{"formula": "reaction HCOOH* → HCO* + OH* on Mo(110) precovered with 1.1 PhMe per nm²", "case": "1.75 nm² cell", "xc": "rev-vdW-DF2", "remark": "this method missed its lab check on clean surfaces' barriers; any barrier to entering the layer is left out", "transition-state energy referenced to the vapour-phase reactant [eV]": -1.36}
{"formula": "the reaction Rh(cod)(Cp)* → Rh(cod)* + (Cp)* on Rh(211) precovered with 1.1 (Cp) per nm²", "case": "1.78 nm² cell, cod: 1,5-cyclooctadiene", "xc": "r2SCAN+rVV10//rev-vdW-DF2", "remark": "the same calculation in rev-vdW-DF2 missed its lab check on clean surfaces' barriers; the slab's lower magnetic state isn't used", "transition-state energy referenced to the vapour-phase reactant [eV]": -3.00, "change in apparent activation energy relative to the clean surface, both measured from the gas phase [eV]": 0.46}
{"formula": "the reaction HCOOH* → COOH* + H* on Ru(0001) precovered with 1.3 cod per nm²", "case": "1.59 nm² cell, cod: 1,5-cyclooctadiene", "xc": "r2SCAN+rVV10//rev-vdW-DF2", "remark": "the same calculation in rev-vdW-DF2 missed its lab check on clean surfaces' barriers; any barrier to entering the layer is left out", "transition-state energy referenced to the vapour-phase reactant [eV]": -0.79}
{"formula": "decomposition of surface-bound CH3CH2OH to surface-bound CH3CH2O and H on Ir(111) with 2.9 coadsorbed PF3 per nm²", "case": "1.03 nm² cell", "xc": "r2SCAN+rVV10//rev-vdW-DF2", "remark": "the same calculation in rev-vdW-DF2 missed its lab check on clean surfaces' barriers; any barrier to entering the layer is left out", "transition-state energy referenced to the vapour-phase reactant [eV]": -0.29}